Simulation summary

[rev-vdW-DF2] the reaction Rh(MeCp)(chd)* → Rh(cyclo[C(CH2)CHCHCHCH])(chd)* + H* on Rh(111) precovered with 7.6 O per nm², 1.57 nm² cell, chd: 1,3-cyclohexadiene (remark: this method missed its lab check on clean surfaces' barriers; the layer has a lower arrangement that the search missed; the barrier may be too high, as the path starts above the reactants' lowest state; the layer rearranges into a higher form than its reference, and a lower one may exist; the search may have missed a lower arrangement of the layer; any barrier to entering the layer is left out): energy of the transition state relative to the gas-phase reactant = -0.29 eV
[RPBE] diamond-cubic Ge in Fd-3m, Sn on a lattice site next to N on a lattice site, at the measured lattice, charge +1, C3v symmetry, local vibrational mode: the highest of 2: harmonic wavenumber (64-site cell, one k-point) = 418 cm-1
[HSE06-D3(BJ) on r2SCAN+rVV10 geometries] bilayer of WSiGeN4 (N-Ge-N-W-N-Si-N from the bottom) on MoSi2N4 sliding from AbBcBbA BcCaCcB to AbBcBbA CaAbAaC stacking, site letters run upward, cations lowercase and anions uppercase, layers constrained to equal in-plane lattice constants (remark: not checked against measurements): change in the electrostatic potential step (vacuum above minus below) = -219.6 mV, switchable 2D polarization (half the magnitude of the change in the vertical dipole per area) = 0.972 pC/m
[DFT-r2SCAN] AlAs (F-43m) with Ge on 6.25% of the As sites (1.4×10²¹ cm⁻³), periodic array of neutral dopants, at the undoped r2SCAN lattice, no spin-orbit coupling (remark: not checked against measurements): shift on doping of the lowest level into which the valence band edge splits = -0.483 eV, spectral weight of the lowest level into which the valence band edge splits = 17 %, shift on doping of the second-lowest level into which the valence band edge splits = 0.283 eV, spectral weight of the second-lowest level into which the valence band edge splits = 82 %
[DFT-r2SCAN] amorphous Ga2O3, O atom (bonded to 3 Ga; 3.54 Å from the defect) at an O vacancy holding one H (charge -1; as H on metal; the missing O was bonded to 3 Ga; nearest metals Ga at 1.4 Å, Ga at 1.7 Å, Ga at 2.1 Å, Ga at 3.1 Å and Ga at 3.5 Å) (remark: not checked against measurements; a learned potential made the glass; metals trap two of the electrons; without the cell's charged background, about 0.2 eV higher per unit of positive charge; with the core hole its sign may differ): initial-state O 1s binding-energy shift (relative to its element's mean in the defect-free film) = -0.39 eV, initial-state O 1s binding-energy shift (relative to the same atom without the defect) = -0.09 eV
[r2SCAN ΔSCF on r2SCAN+rVV10 geometries] clean C54 TiSi2(001) surface, O atom (bonded to C; one of 2 alike) of intact adsorbed dicobalt hexacarbonyl tert-butylacetylene, adsorption density 0.64 nm⁻² (remark: not checked against measurements; the thin slab distorts; the surface is metastable, as it has a lower form; partly dissociated, with a bond stretched by over 18%): initial-state part of the O 1s shift (relative to O bonded to C in gaseous CCTBA, after adding the adsorbate-free surface's work function) = -0.88 eV
[HSE06 on r2SCAN geometries] amorphous In-Ga-Zn-O (In:Ga:Zn = 4:1:1), Zn atom (bonded to 5 O; 3.94 Å from the defect) at interstitial H (charge -1; as H on metal; nearest metals Ga at 1.6 Å, In at 2.0 Å, In at 3.1 Å, In at 3.3 Å and In at 3.4 Å) (remark: such values missed their lab check; a learned potential made the glass; usually not the lowest form at this charge; includes a lasting rearrangement of the glass): quadrupole coupling C_Q of ⁶⁷Zn = 16.7 MHz
[TASK on r2SCAN+rVV10 geometries] manganese-doped 2H-WSe2 (P63/mmc) at a doping level of 6.7×10²⁰ atoms/cm³ (4.17% W-site substitution), bulk, neutral dopants in a periodic supercell, pristine r2SCAN+rVV10 lattice constants, C2v site symmetry, SOC neglected (remark: not checked against measurements; another form is close in energy, and other methods may prefer it): shift on doping of the lowest level into which the conduction band edge splits (majority spin) = 0.012 eV, spectral weight of the lowest level into which the conduction band edge splits (majority spin) = 42 %, shift on doping of the second-lowest level into which the conduction band edge splits (majority spin) = 0.094 eV, spectral weight of the second-lowest level into which the conduction band edge splits (majority spin) = 28 %, shift on doping of the third-lowest level into which the conduction band edge splits (majority spin) = 0.245 eV, spectral weight of the third-lowest level into which the conduction band edge splits (majority spin) = 17 %
[DFT-r2SCAN] Al diffusion along the Cu(111)/Si-terminated 3C-SiC(111) coincidence interface, surface cell ratio 13:9, misorientation 13.9°, ε1 = -1.4% and ε2 = -1.4% in SiC (remark: this method missed its lab check; an idealized interface): migration barrier of the pair of substitutional Al and a vacancy on Cu sites (along [-101]) = 0.84 eV, migration barrier of the pair of substitutional Al and a vacancy on Cu sites (along [1-21]) = 0.84 eV
[r2SCAN with semicore states] amorphous In-Zn oxide (In:Zn = 1:5), O atom (bonded to 4 Zn at 1.95 to 2.07 Å), defect-free, quenched sample 5 (remark: such values missed their lab check; a learned potential made the glass): quadrupole coupling C_Q of ¹⁷O = 0.94 MHz
[LAK on r2SCAN geometries] a-GaZnO (Ga:Zn = 1:1), Ga atom (bonded to 4 O; 3.44 Å from the defect) at interstitial H (charge -1; as a hydroxyl; nearest metals Ga at 2.5 Å, Ga at 2.6 Å, Zn at 2.6 Å, Zn at 2.9 Å and Zn at 3.4 Å) (remark: such values missed their lab check; a learned potential made the glass; metals trap two of the electrons; includes a lasting rearrangement of the glass): quadrupole coupling C_Q of ⁷¹Ga = 20.2 MHz
[DFT-r2SCAN] C-doped GaP (F-43m, 3.9×10²⁰ cm⁻³, 1.56% of P sites substituted), neutral dopants arranged periodically, fixed undoped r2SCAN cell, without spin-orbit interaction (remark: the same calculation in HSE06 missed its lab check): optical effective mass of the holes = 0.448 m_e, unscreened plasma energy = 1.09 eV